## Si: silicon with 4 O added and 1 Si removed, structure af684d
PBEsol results
energy referenced to the starting point: -0.99 eV